Ba_Hf–S_O in monoclinic HfO2 (space group No. 14) (charge -1, spin 1/2, on the O site with 3 Hf at a mean 2.08 Å, about C1 symmetry, nucleus: Hf with 6 O at 2.00 to 2.22 Å and 1 S at 2.51 Å, 2.51 Å from the atom with the most spin) was studied in DD-PBE0 on HSE06 geometries (remark: this charge is never the stable one; the isotropic part lacks core polarization), where its isotropic ¹⁷⁷Hf hyperfine coupling a equals -8.84 MHz and its axial ¹⁷⁷Hf hyperfine coupling b (A∥ = a + 2b) equals 0.81 MHz.